Formula, System, Functional, Remark, Result
bcc Mo(211) under a thin melt-quenched Al2O3 layer, "layer of 51 atoms per nm², mean of 2 samples, 146 Å² surface cell", LAK + Boltzmann transport, the same calculation in r2SCAN missed its lab check; a learned potential made the layer, "complement of the specularity parameter, 1 - p (0 for specular scattering) 0.726; direction-averaged (ρ − ρ_bulk)·d per surface of a thick film 8.61 μΩ cm nm; surface-scattering contribution to the resistivity–thickness product per surface, thick-film limit, current along [1-1-1] 7.77 μΩ cm nm; surface-scattering contribution to the resistivity–thickness product per surface, thick-film limit, current along [01-1] 9.44 μΩ cm nm"
Al-terminated θ-CuAl2(110) roughened by 0.5 monolayer of its own atoms on random lattice sites, "mean of 2 samples, cut with its top layer 1.35 Å above the next (Al) layer, termination variant 1, 163 Å² surface cell", LAK + Boltzmann transport, the same calculation in r2SCAN missed its lab check on pure metals, "complement of the specularity parameter, 1 - p (0 for specular scattering) 0.903; direction-averaged (ρ − ρ_bulk)·d per surface of a thick film 12.13 μΩ cm nm; surface-scattering contribution to the resistivity–thickness product per surface, thick-film limit, current along [001] 11.39 μΩ cm nm; surface-scattering contribution to the resistivity–thickness product per surface, thick-film limit, current along [1-10] 12.87 μΩ cm nm"
hcp Ru(0001) under a thin melt-quenched SiO2 layer deposited with about 4 extra O atoms per nm², "layer atom density 42 per nm², sample mean (N = 2), simulation cell area 101 Å²", LAK + Boltzmann transport, the same calculation in r2SCAN missed its lab check; a learned potential made the layer, "complement of the specularity parameter, 1 - p (0 for specular scattering) 0.621; Δρ·d per surface, thick-film limit 4.46 μΩ cm nm"
"Co-adsorbed Si-terminated CoSi2(111) surface of the fluorite phase, 1 Co atom per cell", "terminated with the top layer 0.77 Å above the next ((Co)) layer, surface cell area 147 Å²", PBEsol + Boltzmann transport, the same calculation in r2SCAN missed its lab check on pure metals; a lower electronic state was found but not used, "complement of the specularity parameter, 1 - p (0 for specular scattering) 0.646; Δρ·d per surface, thick-film limit 12.00 μΩ cm nm; diffuse scattering cross-section per defect, σ_diff 45.7 Å²; Δ(ρt)/n_d with n_d in nm⁻² (clean surface as reference) 8.50 μΩ cm nm"